First-principles data

* the gas-phase dissociative ionization e⁻ + TMCTS → C3H13O4Si4⁺ (SMILES C[SiH]1O[SiH]O[SiH](C)O[SiH](C)O1) (rearranged) + CH3 + 2 e⁻, parent molecule: 2,4,6,8-tetramethylcyclotetrasiloxane: ωB97M-V//ωB97X-D3(BJ) (remark: not checked against measurements) reaction threshold energy from thermochemistry at 0 K 9.53 eV
* CH2CHCCH on Al-terminated Al3Ta(110): rev-vdW-DF2 shortest adsorbate-to-substrate C–Al bond distance 2.01 Å, shortest adsorbate-to-substrate C–Ta bond distance 2.26 Å, length of the longest C-H bond within the adsorbed species 1.11 Å, longest intra-adsorbate C-C bond length 1.54 Å
* HfO2, polar orthorhombic phase (Pca21), epitaxially strained to the (101) plane of the polar phase at -2% biaxial strain, in its own lowest-energy orientation: DFT-LDA (remark: not checked against measurements) calculated band-gap energy 4.4 eV
* added Cu atom in a-Ta3N5, charge: +2, configurational average over supercells: DD-PBE0 on r2SCAN geometries (remark: not checked against measurements; a learned potential made the glass; charge or spin leaves the guest in some cells) Em for migration 10 Å away from the lowest-energy site 1.97 eV